With rev-vdW-DF2, we obtain for atomic Cl adsorbed on Ru/Si-terminated CsCl-type RuSi(110) precovered with 16.5 Ru per nm² (0.97 nm² surface supercell) (remark: the surface itself rearranges; the program warned about an electronic state) a shortest Cl–Ru bond length between adsorbate and surface of 2.32 Å.